Formula, System, Method, Remark, Result
V_Ga near the Al₂O₃/(110)-oriented In₀.₅Ga₀.₅As interface, "9.1 Å into the In₀.₅Ga₀.₅As from interface 2, lower (110) In₀.₅Ga₀.₅As surface against Al₂O₃, 4 As nearest neighbours", HSE06 hybrid DFT, one site in one model, "net spin magnetic moment in charge state -1 2 μ_B; nearest As–As spacing across the vacancy for q = -1 3.61 Å; largest atomic Hirshfeld spin population, on As, charge state -1 0.54 μ_B"
O vacancy in the interfacial region between HfO₂ and the Ga-terminated GaAs(001) substrate, "5.7 Å into the amorphous HfO2 from interface 2, the lower cation-terminated (001) face of GaAs against HfO2, at a site bonded to 3 Hf", HSE06 hybrid DFT, one site in one model, net spin magnetic moment in charge state 0 0.00 μ_B; nearest Hf–Hf spacing across the vacancy for q = 0 3.28 Å
O vacancy with added SH near the interface of amorphous SiO₂ on amorphous InGaZnO₄, 0.8 Å from interface 1 on the amorphous InGaZnO₄ side, HSE06 hybrid DFT, one site in one model; the passivant doesn't stay bonded at the defect, net spin magnetic moment in charge state +3 0.00 μ_B
Si on Hf's site near the interface of Hf0.5Zr0.5O2/SiO2 on Si(001), "in amorphous Hf₀.₅Zr₀.₅O₂, 0.9 Å from the first SiO₂/Hf₀.₅Zr₀.₅O₂ interface (interface 2), site coordinated by 6 O", HSE06 hybrid DFT, one site in one model, "net spin magnetic moment in charge state 0 0.00 μ_B; Si–O bond length, the shortest bond of the Si atom, in charge state 0 1.583 Å; IAO-based partial atomic charge on Si at total charge 0 1.77 e"
one N atom on free-standing graphene with a divacancy whose 4 rim atoms each carry one H, in the landing configuration, rev-vdW-DF2 on r²SCAN+rVV10 geometries, an electronic state is unsure, "total spin moment Ms 0.93 μ_B; size of the largest atomic magnetic moment antiparallel to the main moment, integrated over its PAW sphere 0.11 μ_B; largest absolute atomic moment inside the PAW augmentation sphere 0.40 μ_B"
interstitial H near Si₃N₄ on polar Al₀.₂₅Ga₀.₇₅N faces, "N-face Al₀.₂₅Ga₀.₇₅N(0001̄)/a-Si₃N₄ interface 2, 5.7 Å inside the Si₃N₄, first shell of 1 N for defect charge +1 and 1 Si for -1", HSE06 hybrid DFT, one site in one model; the defect moves or rebonds away from this site; its depth differs with its charge, "net spin magnetic moment in charge state -1 0.00 μ_B; H–Si bond length, the shortest bond of the H atom, in charge state -1 1.459 Å; IAO-based partial atomic charge on H at total charge -1 -0.18 e"
interstitial H near the HfO₂/GaN(0001) interface, "1.2 Å into the GaN from interface 1, the Ga face, (0001), of GaN against HfO2, bonded to 1 N at charge +1, bonded to 1 Ga + 1 Hf at charge -1", HSE06 hybrid DFT, one site in one model, "net spin magnetic moment in charge state +1 0.00 μ_B; H–N bond length, the shortest bond of the H atom, in charge state +1 1.018 Å; IAO-based partial atomic charge on H at total charge +1 0.25 e"
interstitial H inside the layer in free-standing monolayer GaSe, -, HSE06 hybrid DFT, "such sites, shapes and spins missed their lab check", "net magnetic moment from spin at q = -1 0.0 μ_B; separation between the H atom and its closest neighbour, Ga, for q = -1 1.72 Å; H Bader charge, charge state -1 -0.50 e"